{"compound": "CdHf₁₅Si₁₆", "space_group": "Cm, monoclinic", "system": "isolated Cd solute atom", "method": "DFT (r2SCAN)", "remark": "with the Cd on Si", "heat of solution of the dopant [eV]": 1.38, "heat of solution of the dopant at saturation [eV]": 1.38, "change of volume by one atom of the dopant [Å³]": 9.8, "binding energy of the dopant with a vacancy [eV]": -0.20}
{"compound": "Tl2NpF6", "space_group": "C2/c", "method": "DFT (r2SCAN)", "remark": "the magnetic order is undecided", "net moment [μB per atom]": 0.33}
{"compound": "BaAg2SnS4", "space_group": "I222", "system": "(010) surface", "method": "DFT (r2SCAN)", "surface energy [J/m²]": 0.29}
{"compound": "Hf3Ni4Ge2Si2", "space_group": "Immm", "system": "metal: Li, role: anode", "method": "DFT (r2SCAN)", "mean voltage with Li down to 0.05 V [V]": 0.20, "capacity for Li down to 0.05 V [mAh/g]": 207, "change of volume with Li down to 0.05 V [%]": 79}